DFT results

Q: What does r2SCAN give for aluminate sodalite Sr₄Al₆O₁₂Se?
A: The NLO coefficient d_powder is 0.76 pm/V, the largest nonlinear optical coefficient d with fundamental and second harmonic polarised in the same direction is 1.04 pm/V, the optical index n is 1.66 and the Miller's rule coefficient Δ is 0.141 pm/V.